DFT (PBE) run on Ba3 Hf1 O9 Ti2 (Pmm2), +1.6% equibiaxial strain in (001), other strain components zero finished: average electron effective mass = 0.86 mₑ